Calculated properties

Q: What does rev-vdW-DF2 give for HCOOH(ads) → HCO(ads) + OH(ads) on Ru(10-11)?
A: The C-O distance in the transition state (breaking bond) is 1.92 Å, the magnitude of the transition state's imaginary frequency (rigid slab) is 303 cm-1, the net Bader charge on the adsorbate in the transition state is -0.70 e and the zero-point correction to the forward barrier is -0.06 eV.

Task: estimate the rev-vdW-DF2 result for HCHO(a) → CH2(a) + O(a) on the Mo(111) facet.
Answer: C-O distance in the transition state (breaking bond) 2.01 Å, magnitude of the transition state's imaginary frequency (rigid slab) 390 cm-1, net Bader charge on the adsorbate in the transition state -1.24 e and zero-point correction to the forward barrier -0.07 eV